compound	system	theory	remark	Bader charge of the reacting Rh atom at the transition state [e]	Bader charge of the reacting C atom at the transition state [e]	Bader charge of the reacting S atom at the transition state [e]
clean (111) facet of Rh	reaction C4H9S* → C4H9* + S* at a full inhibitor layer of butanethiol (bound by BuSH → C4H9S* + ½ H2; 7.0 per nm²), A = 0.99 nm² per cell	r2SCAN+rVV10	r2SCAN+rVV10's magnetism here may be an artefact	0.13	-0.14	-0.18